First-principles data

compound, symmetry, functional, remark, "E_onset (direct absorption, α = 1/μm) [eV]", calculated excess of the optical onset over the energy gap [eV], "E_onset (direct absorption, α = 10/μm) [eV]", 589 nm absorption coefficient due to k-conserving transitions [per μm], maximum theoretical PV efficiency for a 0.5-micrometer-thick absorber (direct absorption only) [%]
stibioclaudetite (AsO3Sb), -, r2SCAN+rVV10 shifted to the HSE06 gap, -, 4.61, 0.11, 4.86, 0.00, 0.0
CeO10Th4, R-3m, r2SCAN shifted to the HSE06 gap, -, 3.67, 0.13, 3.79, 0.00, 0.7
Cr2O8RbTl, P-3, r2SCAN shifted to the HSE06 gap, -, 3.59, 0.13, 3.72, 0.00, 0.9
CdF8Hg2Sr, I-4m2, r2SCAN shifted to the HSE06 gap, -, 4.90, 0.88, 5.49, 0.00, 0.0
BaBr6CaNa2, R3, r2SCAN+rVV10 shifted to the HSE06 gap, -, 5.80, 0.07, 6.39, 0.00, 0.0
C5H13NO, P21/c, r2SCAN+rVV10 shifted to the HSE06 gap, -, 6.63, 0.07, 8.57, 0.00, 0.0
B12ClH12Tl3, R-3m, r2SCAN shifted to the HSE06 gap, -, 5.04, 0.07, 5.10, 0.00, 0.0
NdRbSSe, R3m, r2SCAN+rVV10 shifted to the HSE06 gap, 4f levels left out, 3.37, 0.56, 3.49, 0.00, 1.5
O14P4Sn3Zn, P21/c, r2SCAN shifted to the HSE06 gap, -, 3.05, 0.12, 3.05, 0.00, 3.0
AsInO3, Pnma, r2SCAN shifted to the HSE06 gap, -, 3.93, 0.60, 4.31, 0.00, 0.4
O8PmPrV2, I-4m2, r2SCAN shifted to the HSE06 gap, 4f levels left out, 4.81, 0.29, 5.23, 0.00, 0.0
Cl9Mg2Rb3Sr, P-3m1, r2SCAN+rVV10 shifted to the HSE06 gap, -, 6.68, 0.39, 7.38, 0.00, 0.0
Fr5NbO4F2, Amm2, r2SCAN+rVV10 shifted to the HSE06 gap, -, 5.20, 0.67, 6.56, 0.00, 0.0
Cl8K3MgRb3, R-3m, r2SCAN+rVV10 shifted to the HSE06 gap, -, 6.16, 0.07, 7.61, 0.00, 0.0
C13H15BrNO5Re, P-1, r2SCAN+rVV10 shifted to the HSE06 gap, -, 3.91, 0.06, 3.93, 0.00, 0.1
RbYZnCl6, P-31c, r2SCAN+rVV10 shifted to the HSE06 gap, -, 5.97, 0.02, 6.30, 0.00, 0.0
TlWSbO6, Ima2, r2SCAN shifted to the HSE06 gap, -, 4.37, 0.19, 4.49, 0.00, 0.0
F5SbSr, Pbcm, r2SCAN shifted to the HSE06 gap, -, 6.49, 0.30, 6.59, 0.00, 0.0
Ca4Ti3O10, Pbca, r2SCAN shifted to the HSE06 gap, -, 4.14, 0.11, 4.45, 0.00, 0.0
Cl8CsIn3, P-3m1, r2SCAN+rVV10 shifted to the HSE06 gap, -, 3.72, 0.27, 4.06, 0.00, 0.5
B3Ca5FO9, Cm, r2SCAN shifted to the HSE06 gap, -, 6.98, 0.93, 7.89, 0.00, 0.0
CuO16W4Zn3, P2, r2SCAN shifted to the HSE06 gap, -, 3.33, 0.20, 5.36, 0.00, 1.2
GaO8RbSe2, C2/m, r2SCAN shifted to the HSE06 gap, -, 5.54, 0.49, 6.44, 0.00, 0.0
AgF6InNa2, R3, r2SCAN shifted to the HSE06 gap, -, 4.80, 0.72, 7.20, 0.00, 0.0